compound  space group  system  theory  remark  result
Si46N32C26H28 model of a-SiCN:H at 21 at% H  -  reaction Si-C + H2O → Si-OH + H-C of one molecule with one Si-C bond, at one 1.92 Å bond picked as typical, with the attacked Si bonded to 1 H, 1 N and 2 C, and the leaving C to 4 Si at angles of 97°, 111° and 119° to the bond  r²SCAN+rVV10  barely checked against measurements; the glass is a bond-switching model; this glass's gap and easiest reactions may be those of defects; probably about 0.2 eV too low, to judge by coupled cluster on molecules  ETS (vs. free gas + empty glass) 1.07 eV; ETS − E(lowest state of the molecule beside the bond) 1.63 eV
low-density a-InGaZnO4 (ρ = 5.53 g/cm³)  -  O atom (bonded to 1 In, 1 Ga and 2 Zn at 1.84 to 2.34 Å), defect-free, quenched sample 2  LAK on r²SCAN geometries  such values missed their lab check; a learned potential made the glass  ¹⁷O quadrupolar coupling constant C_Q 3.35 MHz
amorphous Si3N4 with 4.3 NH2 and 4.3 NH per nm²  -  reaction Ru(chd)(CO)3 → Ru(chd)(CO)2* + CO (Ru(chd)(CO)3 = tricarbonyl(1,3-cyclohexadiene)ruthenium) at a full inhibitor layer of acetic acid (bound by AcOH + NH2* → C2H3O2* + NH3; 4.3 per nm²), less one molecule per cell,, 1.16 nm² cell  optB88-vdW//r²SCAN+rVV10  not checked against measurements; its edge-sharing tetrahedra may be unusually reactive; one patch of a glass that a learned potential made; the slab has a lower form  E(adsorbed products) − E(separated reactants) 0.20 eV; energy of the separated products relative to the separated reactants 0.58 eV
free-standing monolayer h-BN with a triangular nine-atom hole (six B and three N) whose 9 rim atoms each carry one H  -  in a periodic sheet of 96 atoms  r²SCAN+rVV10  -  total magnetization 0.00 μB; radius of the widest straight channel through the sheet (to the nuclei) 2.01 Å; out-of-plane buckling 2.07 Å; largest displacement of an atom as the defect relaxes 2 Å
Zr at the Cu(111)/Ru(0001) coincidence interface  -  substituting on the most compressed Cu site, one solute atom per 0.72 nm², matched at 13:12 surface cells, rotated by 16.1°, Ru strained by -2.7% and -2.7%  r²SCAN  not checked against measurements; an idealized interface, with no sites tried inside the Ru  energy of the segregated solute minus that of the solute on a substitutional site in bulk Cu -0.05 eV
a-GaZnO (Ga:Zn = 1:5)  -  Zn atom (neighbours O at 1.94, 1.96 and 2.03 Å; H at 1.72 Å; nearest metal Zn at 2.67 Å; 1.72 Å from the defect) at an O vacancy holding one H (charge -1; as H on metal; the missing O was bonded to 4 Zn; nearest metals Zn at 1.4 Å, Zn at 1.6 Å, Zn at 1.8 Å, Zn at 2.2 Å and Zn at 3.6 Å)  LAK ΔSCF on r²SCAN geometries  not checked against measurements; a learned potential made the glass; metals trap two of the electrons, and in HSE06 such forms are almost never as stable as charge +1; without the cell's charged background, about 0.2 eV higher per unit of positive charge  XPS chemical shift ΔEb of the Zn 2p level relative to its mean in the defect-free film 0.46 eV
2H-tungsten(IV) selenide  P63/mmc  complex formed by an oxygen dopant on a selenium site and an oxygen dopant on a selenium site (OSe–OSe), 2H polytype, at the measured lattice, charge 0, atom: O with 3 W at 2.07 Å and 1 O at 2.35 Å, part of the defect  r²SCAN  -  net Bader charge on O in the ground state -1.08 e
aqueous cleavage of the P-O bond of PO(OH)2-OSi(OH)3 (a cluster model of phosphosilicate glass) by HF with H3O⁺  -  3 further explicit waters, etchant at 1 mol/L, its parts already together, an alternative to the lowest path found, associative path  PBE0-D3(BJ)/SMD//B3LYP-D4  this method missed its lab check  ΔG‡(25 °C, largest rise from reactants or any earlier minimum) 97.1 kJ mol⁻¹
α-cristobalite SiO2(101) with 4.9 single silanols per nm²  -  reaction O-Hf(NEtMe)2(OH)* + H2O → O-Hf(NEtMe)(OH)2* + HNEtMe (co-reactant's ligand exchange; following O-H* + Hf(NEtMe)4 → O-Hf(NEtMe)3* + HNEtMe and then O-Hf(NEtMe)3* + H2O → O-Hf(NEtMe)2(OH)* + HNEtMe; the grafted Hf is bonded to one O and one OH of the surface), 1.63 nm² cell  transition-state theory on RPBE//r²SCAN+rVV10  r2SCAN+rVV10 missed its lab check on barriers; a lower path may exist  log10 of the rate constant in s⁻¹ from the adsorbed state at 300 °C 6.4; log10 of the rate constant in s⁻¹ from the adsorbed state at 400 °C 7.2
WS2 (tungsten disulphide)  -  lattice S atom given an initial recoil energy, 2H polytype, bonded to 3 W, 150-atom cell at 0 K, at r2SCAN+rVV10's lattice, kicked about 3° off the line of one of its bonds, towards that neighbour, 3° from pointing at a bonded neighbour, 47° from the c axis, on a line that passes 0.1 Å from the W atom 2.4 Å ahead, one trajectory after a recoil of 17.2 eV  r²SCAN molecular dynamics  -  potential energy relative to the perfect crystal at 445.18 fs 11.27 eV; potential energy relative to the perfect crystal at 662.82 fs 10.24 eV; potential energy relative to the perfect crystal at 991.93 fs 9.10 eV
Al–O bond cleavage by F⁻ in the aluminum silicate cluster model Al(OH)2(H2O)-OSi(OH)3 in aqueous solution  -  3 further explicit waters, etchant at 1 mol/L, a path on which the metal first binds the new group  DLPNO-CCSD(T)/CBS//B3LYP-D4 plus ωB97M-V/SMD solvation  this method missed its lab check; the change with temperature is unreliable; the metal has fewer neighbors than in many solids, so may react far more easily than its film; the metal may hold too few waters; ωB97M-V's barriers on metals are below measured ones; forms with a further bridge, which can be much lower, were left out  log10 k (Eyring, per bond, k in s⁻¹, 80 °C, 1 M etchant) 1.1
hexagonal niobium nitride (Nb5N6)  P63/mcm  r2SCAN structure  r²SCAN + Boltzmann transport with a constant relaxation time  this method missed its lab check on Hall coefficients for a constant mean free path; a component's sign depends on the scattering that is assumed  low-field ordinary Hall constant at 295 K for a field applied along the a direction (positive if hole-like) -7.32 ×10⁻¹⁰ m³/C; initial slope dρ_H/dB of the ordinary Hall resistivity at 295 K for B ∥ c (negative if electron-like) -1.82 ×10⁻¹⁰ m³/C; ordinary ⟨RH⟩ (295 K, B → 0, orientation average) -5.49 ×10⁻¹⁰ m³/C
XeF2 adsorbed on Si(100)-(2×1), with one F on each dimer atom  -  coverage 0.85 per nm², intact  r²SCAN+rVV10  not checked against measurements; at best metastable, as a reacted form is lower in r2SCAN+rVV10  electronic adsorption energy ΔE_ads, exothermic negative -0.66 eV
reaction InClI2(g) → InClI(g) + I(g)  -  -  CCSD(T)//ωB97X-D3(BJ)  not checked against measurements  bond dissociation energy at 0 K 2.56 eV
gas-phase reaction Al(N(CH3)2)2(EtCp) → Al(cyclo[C(CH2CH2)CHCHCHCH])(N(CH3)2) + HN(CH3)2  -  -  PBE0-D3(BJ)  not checked against measurements  reaction enthalpy ΔrH at T = 298 K 135.5 kJ mol⁻¹; ΔrS(298 K, 1 bar) 165 J/(mol K)
amorphous indium gallium zinc oxide with an atomic ratio of In:Ga:Zn = 1:4:1  -  Ga atom (bonded to 5 O; 3.99 Å from the defect) at interstitial H (charge -1; as a hydroxyl; nearest metals Ga at 2.6 Å, In at 2.7 Å, In at 2.8 Å, In at 2.9 Å and Zn at 2.9 Å)  LAK on r²SCAN geometries  such values missed their lab check; a learned potential made the glass; metals trap two of the electrons, and in HSE06 such forms are almost never as stable as charge +1; includes a lasting rearrangement of the glass  gallium-71 quadrupolar coupling C_Q -20.4 MHz
monoclinic HfO2  P21/c  Zr on Hf's site next to a vacancy of O, on the O site with 4 Hf neighbours at a mean 2.20 Å, net spin 1 μB at charge -1 and 0 μB at charge -2  r²SCAN  the spin is unsure; one charge would lose its carrier to a band; the host also self-traps holes; such energies were too low in their lab check  vertical transition energy for radiative hole capture, initial charge state -2 4.16 eV
butane adsorbed on bare Cu(111)  -  coverage 1.14 per nm², intact  rev-vdW-DF2  the same calculation in r2SCAN+rVV10 missed its lab check  electronic adsorption energy ΔE_ads, exothermic negative -0.40 eV
the gas-phase ion-pair formation e⁻ + Ta(vinyl)Cl4 → TaCl4⁻ + C2H3⁺ + e⁻  -  -  PBE0-D3(BJ)//ωB97X-D3(BJ)  not checked against measurements; a ground state's spin is unsure  minimum energy thermochemically required for the reaction at 0 K 9.60 eV
P substituting for Ni at the Σ3 (111)[1-10] symmetric tilt grain boundary in NiAl with the CsCl structure  -  one solute atom per 0.57 nm²  GGA-PBEsol  not checked against measurements  E_seg,min (from a substitutional site in bulk NiAl, negative if bound) -1.34 eV
ionizing electron–Ru(CO)(PF3) collision producing Ru(CO) + PF3⁺ + 2e in the gas phase  -  -  CCSD(T)//ωB97X-D3(BJ)  not checked against measurements; some of this molecule's thresholds have a large triples correction; a ground state's spin is unsure  minimum energy thermochemically required for the reaction at 0 K 13.23 eV
Co(0001) (clean surface)  -  surface Co atom (bonded to H and 9 Co; level with the adsorbate-free surface's top heavy atom; one of 2 alike) beside reacted H2 (split into 2 × H (on Co)), coverage 1.19 per nm²  RPBE ΔSCF on r²SCAN+rVV10 geometries  its calibration, in a metal, may not carry over; other products may be lower; about the mean of a spin-split line  Co 2p3/2 binding energy (referenced to the Fermi level, calibrated to one measured line) 778.20 eV
tetragonal CuAl2 (copper dialuminide)  I4/mcm  isolated 0.8 nm thick (100) slab, 8 atomic layers, both faces Al-terminated and cut 1.09 Å above the next Al layer, 300 K, current along [001]  PBEsol on rescaled r²SCAN geometries  not checked against measurements  Sharvin conductance per unit width 8.37 G₀/nm; ballistic conductance per unit cross-sectional area 0.810 ×10¹⁵ S/m²; area-normalized ballistic conductance relative to bulk 0.708; conductivity relative to bulk at the same constant relaxation time 0.754
neutral O atom interacting with a neutral Ge atom in vacuum  -  lowest electronic state found, spin-unrestricted  scalar-relativistic r²SCAN  -  ⟨S²⟩ at 1 Å 0.00; ⟨S²⟩ at 1.1 Å 0.00; ⟨S²⟩ at 1.2 Å 0.00; ⟨S²⟩ at 1.3 Å 0.00; ⟨S²⟩ at 1.4 Å 0.00